First-principles data

Q: What does r²SCAN+rVV10 give for initially clean NiSi(010) (Pnma setting, b the shortest axis) after adsorption of 28.3 F/nm² (1.13 nm² surface cell) (remark: a rebuilt layer, which a real surface needn't reach; the starting surface has a lower form)?
A: The average Bader charge before modification on lifted surface Si bonded to 4 added F is 0.29 e and the mean Bader charge on the modified surface, lifted Si bonded to 4 added F is 3.40 e.

Task: estimate the r²SCAN+rVV10 result for the removal of one surface atom as CF(g) on diamond(100)-(2×1), with one H on each dimer atom, after replacing 1.0 H per nm² by F (1.01 nm² surface cell) (remark: not checked against measurements; an upper bound).
Answer: ΔE_rem (minimum over sites found, any ligands supplied by the surface) 9.15 eV

Q: What does rev-vdW-DF2 give for the HCOOH* → COOH* + H* step on the (211) facet of Rh precovered with 1.7 hfac per nm² (1.78 nm² cell, hfac: hexafluoroacetylacetonate) (remark: this method missed its lab check on clean surfaces' barriers; the layer has a lower arrangement that the search missed; the search may have missed a lower arrangement of the layer; the saddle is mainly another motion than the bond's breaking; the clean surface's cell may differ in width)?
A: The ΔE_TS relative to the clean surface (gas-phase reference for both) is 0.19 eV.

Task: estimate the HSE06 result for a S_{O}-S_{O} pair in monoclinic Ga2O3 (charge +1, spin 1/2, on the O site with 3 Ga at a mean 1.91 Å and the O site with 3 Ga at a mean 1.91 Å, about Ci symmetry, nucleus: Ga with 4 O at 1.83 to 1.86 Å, 4.77 Å from the atom with the most spin, mean of 2 alike) (remark: this charge is never the stable one; the isotropic part lacks core polarization).
Answer: ⁶⁹Ga A-tensor eigenvalue of least magnitude 11.6 MHz, ⁶⁹Ga A-tensor eigenvalue of intermediate magnitude 11.8 MHz and ⁶⁹Ga principal hyperfine coupling constant (largest in magnitude) 15.3 MHz